DFT results

* Sr3GeO5 in P-43m: HSE06 electron effective mass 0.40 electron masses